[r2SCAN+rVV10] Re_3/ZrN(100) (clean surface), lowest-energy structure found, unreacted with the surface (remark: this method missed its lab check): energy gain per atom on clustering of isolated adatoms (positive if clustering is favourable) = 1.03 eV, detachment energy of one atom to an isolated adatom = 1.55 eV, formation energy per atom with respect to bulk metal = 2.72 eV, Eb/n relative to isolated gas-phase atoms (positive = bound) = 5.24 eV
[rev-vdW-DF2] a 2-atom Nb cluster on graphene, lowest form found, unreacted with the surface (remark: the same calculation in r2SCAN+rVV10 missed its lab check): energy gain per atom on clustering of isolated adatoms (positive if clustering is favourable) = 1.59 eV, detachment energy of one atom to an isolated adatom = 3.18 eV, formation energy per atom with respect to bulk metal = 4.08 eV
[DFT (PBEsol)] a 4-atom Bi cluster on monolayer MoTe2, lowest form found, unreacted with the surface (remark: the same calculation in r2SCAN+rVV10 missed its lab check): energy gain per atom on clustering of isolated adatoms (positive if clustering is favourable) = 2.03 eV, detachment energy of one atom to an isolated adatom = 3.30 eV, Eb/n relative to isolated gas-phase atoms (positive = bound) = 2.49 eV, fragmentation energy into adsorbed clusters of 2 and 2 atoms = 3.17 eV
[DFT (PBEsol)] Sn_6 cluster on an h-BN monolayer, lowest-energy structure found, unreacted with the surface (remark: the same calculation in r2SCAN+rVV10 missed its lab check): energy gain per atom on clustering of isolated adatoms (positive if clustering is favourable) = 2.44 eV, detachment energy of one atom to an isolated adatom = 3.39 eV, fragmentation energy into adsorbed clusters of 4 and 2 atoms = 4.29 eV, fragmentation energy into adsorbed clusters of 3 and 3 atoms = 4.99 eV
[DFT (PBEsol)] 3-atom Nb cluster on H-passivated Si(111) with one H per surface Si atom, best structure found, including reacted configurations (remark: the same calculation in r2SCAN+rVV10 missed its lab check; it reacts with the surface, and a lower structure may well be missing): energy gain per atom on clustering of isolated adatoms (positive if clustering is favourable) = 1.18 eV
[DFT (PBEsol)] Ni_n cluster (n = 2) on a 4H-SiC(0001) slab with all top Si atoms singly H-terminated, best structure found, including reacted configurations (remark: the same calculation in r2SCAN+rVV10 missed its lab check; it reacts with the surface, and a lower structure may well be missing): energy gain per atom on clustering of isolated adatoms (positive if clustering is favourable) = 0.23 eV, formation energy per atom with respect to bulk metal = 1.25 eV, Eb/n relative to isolated gas-phase atoms (positive = bound) = 4.21 eV
[DFT (PBEsol)] Au_6/InP(110) (clean surface), lowest-energy structure found, unreacted with the surface (remark: the same calculation in r2SCAN+rVV10 missed its lab check; rests on an intact structure that is metastable against reacting with the surface; the program warned about an electronic state; the flat form isn't level): energy gain per atom on clustering of isolated adatoms (positive if clustering is favourable) = 0.68 eV
[DFT (PBEsol)] Cu_4 on bare Ge(100)-p(2×2) with tilted (buckled) dimers, lowest-energy structure found, unreacted with the surface (remark: the same calculation in r2SCAN+rVV10 missed its lab check; an atom lies within the surface; may include a change of the surface itself; includes the cost of raising sunken adatoms to the surface): energy gain per atom on clustering of isolated adatoms (positive if clustering is favourable) = -0.25 eV
[DFT (PBEsol)] rhenium cluster containing 4 atoms, supported on titanium(0001), lowest-energy structure found, unreacted with the surface (remark: the same calculation in r2SCAN+rVV10 missed its lab check; includes a change of the slab's own moment; the program warned about an electronic state; the slab's magnetism may be an artefact): energy gain per atom on clustering of isolated adatoms (positive if clustering is favourable) = 0.32 eV, detachment energy of one atom to an isolated adatom = 0.58 eV
[r2SCAN+rVV10] Re3 on S-deficient monolayer MoS2 (freestanding, one S vacancy per 16 top S sites), lowest-energy structure found, unreacted with the surface (remark: this method missed its lab check; each separated part has a vacancy of its own; rests on an intact structure that is metastable against reacting with the surface; the flat form isn't level): energy gain per atom on clustering of isolated adatoms (positive if clustering is favourable) = 0.00 eV, detachment energy of one atom to an isolated adatom = 0.27 eV
[DFT (PBEsol)] Al_4 on hydroxylated m-HfO2(-111) (2.3 terminal and 2.3 bridging OH groups per nm²), lowest-energy structure found, unreacted with the surface (remark: the same calculation in r2SCAN+rVV10 missed its lab check): energy gain per atom on clustering of isolated adatoms (positive if clustering is favourable) = 0.43 eV, formation energy per atom with respect to bulk metal = 1.08 eV, Eb/n relative to isolated gas-phase atoms (positive = bound) = 2.73 eV
[rev-vdW-DF2] a 4-atom Mn cluster on bare GaN(10-10), lowest form found, unreacted with the surface (remark: the same calculation in r2SCAN+rVV10 missed its lab check; the intact adatom is only metastable; a much lower form may have been missed; the flat form isn't level): energy gain per atom on clustering of isolated adatoms (positive if clustering is favourable) = 0.38 eV, detachment energy of one atom to an isolated adatom = 0.99 eV